First-principles data

MgO in Fm-3m, interstitial Ar; HSE; shortest Ar–Mg bond length, q = 0: 2.16 angstrom